According to Boltzmann equation in the hybrid HSE06, monoclinic Bi2Ti2O7 (P21, No. 4) (temperature: 300) has an average lattice thermal conductivity at 300 K from the Boltzmann transport equation (HSE06) of 1.33 W/m-K, a κ_L along the lowest-κ direction at 300 K (HSE06, BTE) of 1.03 W/m-K, a ratio of maximum to minimum directional lattice thermal conductivity at 300 K from the Boltzmann transport equation with HSE06 of 1.75, a mean relative phonon linewidth at 300 K (BTE, HSE06) of 6.01 % and a ratio of coherences' conductivity κ_C to total lattice thermal conductivity at 300 K (Boltzmann equation, HSE06) of 64.66 %.